DFT results

- aqueous [GeF5-F]²⁻, starting species, no attack yet on the dash-marked bond: ωB97M-V/SMD//B3LYP-D4 (remark: continuum solvation is poor at so high a charge) Wiberg bond index (WBI) for the Ge-F bond to the departing group 0.51, IAO charge on the central Ge atom 1.89 e, leaving F atom charge (IAO) -0.65 e, energy of the highest occupied molecular orbital -11.810 eV, energy of the lowest unoccupied molecular orbital (which may be diffuse) 0.972 eV
- Ge(OH)3-F in aqueous solution, starting species, no attack yet on the dash-marked bond: ωB97M-V/SMD//B3LYP-D4 Wiberg bond index (WBI) for the Ge-F bond to the departing group 0.61, IAO charge on the central Ge atom 1.87 e, leaving F atom charge (IAO) -0.58 e, energy of the highest occupied molecular orbital -11.936 eV, energy of the lowest unoccupied molecular orbital (which may be diffuse) 0.411 eV